Calculated properties

Compound	Space group	Theory	Calculated band-gap energy [eV]
trigonal Ta2CN	P3m1	r²SCAN	0.0